{"formula": "4H-silicon carbide", "case": "substitutional Cl impurity at the C site paired with a substitutional Ti impurity at the Si site (Cl_{C}–Ti_{Si}), 4H phase, net charge 0, total spin 1/2, k sites of the carbon and silicon sublattices, approximate point group Cs", "xc": "DD-PBE0 on HSE06 geometries", "remark": "the ground state is unsure", "net spin on all the C atoms [electrons]": 0.12, "net spin on all the Cl atoms [electrons]": 0.03, "net spin on all the Si atoms [electrons]": 0.13, "net spin on all the Ti atoms [electrons]": 0.72}